{"formula": "MnBi2Se2Te2", "sg": "R3m, rhombohedral", "case": "(0001) plane strained biaxially by +2%", "xc": "rev-vdW-DF2", "cell volume per atom [Å³ per atom]": 29.2}
{"formula": "HfZr3Se8", "sg": "P-4m2", "xc": "DFT-r2SCAN", "E_form [eV atom⁻¹]": -1.27}
{"formula": "TiNbRu4IrAl3", "sg": "Amm2, orthorhombic", "case": "-2.25% (100) biaxial strain, out-of-plane dimension fixed", "xc": "DFT-PBEsol", "strain energy Es [meV per atom]": 26.46, "average in-plane stress (tensile positive) [GPa]": -13.65}
{"formula": "InNiPdSn", "sg": "P3m1, trigonal", "xc": "DFT-r2SCAN", "electronic density of states near the Fermi level (within about 0.2 eV) [states/eV per atom]": 0.483, "avg. Fermi velocity vF [10⁵ m/s]": 6.043}
{"formula": "TiSiC2", "sg": "R3m, rhombohedral", "case": "uniaxial [0001] strain of +1%", "xc": "PW91", "calculated direct band gap [eV]": 1.350}
{"formula": "ordered MnAs0.25P0.75", "sg": "P-6m2, hexagonal", "xc": "DFT (LDA)", "net magnetization [μ_B/atom]": 1.16}
{"formula": "GeSi2O6", "sg": "C2", "case": "+2% biaxial strain in the (001) plane", "xc": "DFT-PBE", "maximum first-shell bond length around germanium [Å]": 1.755, "ε⊥ (normal to the (001) plane) [%]": -0.767}
{"formula": "FeCoPtNi", "sg": "Pmmm, orthorhombic", "case": "uniaxial [010] strain of +1.5%", "xc": "EAM (force field)", "strain energy Es [meV per atom]": 0.609, "uniaxial stress (tension positive) [GPa]": 1.138}
{"formula": "Li4TeSeO8", "sg": "Amm2, orthorhombic", "xc": "DFT-PBEsol", "effective mass of electrons [mₑ]": 0.69}
{"formula": "Na2ZnSnO4", "sg": "P1, triclinic", "xc": "DFT-PBEsol", "E_form [eV atom⁻¹]": -1.69}
{"formula": "AgNa2N", "sg": "P4/mmm, tetragonal", "xc": "DFT-PBE", "DOS(EF) [states/eV per atom]": 0.262, "avg. Fermi velocity vF [10⁵ m/s]": 2.307}
{"formula": "Ga6PN5", "sg": "P31m", "case": "+0.5% biaxial strain in the (0001) plane", "xc": "DFT-PBEsol", "ε⊥ (normal to the (0001) plane) [%]": -0.239}
{"formula": "Li2NbSe2", "sg": "P-4m2, tetragonal", "case": "P-4m2 atomic arrangement with 67% mixed pairs", "xc": "MS2", "calculated band-gap energy [eV]": 0.00}
{"formula": "NaNdO2", "sg": "I41/amd, tetragonal", "xc": "DFT-PBE", "unit-cell parameter a [Å]": 4.769, "lattice parameter c [Å]": 10.89, "mass per unit volume [g cm⁻³]": 5.341, "⟨dNN⟩ [Å]": 2.380, "experiment": "a = 4.741, c = 10.862 Å (tetragonal α-LiFeO2 structure)"}
{"formula": "spinel Sc2MnSe4", "xc": "SevenNet-l3i5 (machine-learned potential)", "cell volume per atom [Å³ per atom]": 24.8}
{"formula": "VMoSe4", "sg": "P-6m2, hexagonal", "xc": "rev-vdW-DF2", "highest spin moment of any atom [μ_B]": 0.836}
{"formula": "CaZrO3", "sg": "Pm-3m", "case": "on the lattice of CaTiO3", "xc": "WC", "remark": "doubtful", "orientationally averaged effective hole mass (harmonic average) [mₑ]": 0.554}
{"formula": "Ta3SbO10", "sg": "P4mm, tetragonal", "xc": "DFT-PBEsol", "mass per unit volume [g cm⁻³]": 5.222, "⟨dNN⟩ [Å]": 1.904, "unit-cell parameter a [Å]": 5.276, "lattice parameter c [Å]": 9.420, "⟨d⟩ from the Sb site to its 5 NNs [Å]": 1.918}
{"formula": "Mg2ZnO3", "sg": "P-3m1", "case": "+0.5% biaxial strain in the (11-20) plane", "xc": "HSE06@PBE", "calculated direct band gap [eV]": 4.999}
{"formula": "GeBi2S2Te2", "case": "2D sheet, +1.5% equibiaxial in-plane strain", "xc": "RPBE", "remark": "doubtful", "EA [eV]": 5.24}
{"formula": "La2Au4AgGa", "sg": "R-3m, rhombohedral", "xc": "MACE-MPA-0 (machine-learned potential)", "second-order elastic constant C11 [GPa]": 68.92, "second-order elastic constant C12 [GPa]": 70.22, "second-order elastic constant C13 [GPa]": 54.78, "second-order elastic constant C33 [GPa]": 102.7, "second-order elastic constant C44 [GPa]": 0.44}
{"formula": "magnesium silicon arsenide (MgSiAs2)", "sg": "Pna21, orthorhombic", "xc": "r2SCAN+D4", "effective mass of electrons [mₑ]": 0.39}
{"formula": "Au2Cu2In3Sn", "sg": "Pmm2, orthorhombic", "xc": "SevenNet-0 (machine-learned potential)", "isotropic shear modulus μ (Hill approximation) [GPa]": 9.06, "modulus of elasticity (Hill average) [GPa]": 25.99}
{"formula": "Ge2Si5", "sg": "Cm", "case": "at 1 GPa", "xc": "DFT-PBEsol", "maximum first-shell bond length around silicon [Å]": 2.403, "relative change in volume ΔV/V0 [%]": -1.115}